DFT results

According to r2SCAN meta-GGA, La3AlO6 (space group Cmc21) has a ratio of bulk to shear moduli (K/G) of 2.54, a longitudinal sound velocity v$_L$ of 5.75 km s⁻¹, a transverse acoustic velocity of 2.92 km s⁻¹, a v$_m$ of 3.27 km s⁻¹, a Debye temp. of 390 K and a lower limit of lattice thermal conductivity of 1.0 W/(m·K). At the r2SCAN+rVV10 level, RbInHfCl$_6$ (space group P$\bar{3}$1c, trigonal) shows a mean Bader atomic volume of rubidium of 29.7 Å3, a mean Bader atomic volume of indium of 32.8 Å3, a mean Bader atomic volume of hafnium of 11.5 Å3 and a mean Bader atomic volume of chlorine of 33.3 Å3. At the r2SCAN+U level, FeTiWO$_6$ (space group P4$_2$nm, tetragonal) shows an average net Bader charge per Fe atom of 1.56 e, an average net Bader charge per Ti atom of 2.42 e, an average net Bader charge per W atom of 3.24 e and an average net Bader charge per O atom of -1.20 e. According to r2SCAN meta-GGA, ZrPdZnAl (space group F$\bar{4}$3m, cubic) has an elastic constant C$_{11}$ of 162 GPa, an elastic constant C$_{12}$ of 128 GPa and an elastic constant C$_{44}$ of 57.8 GPa.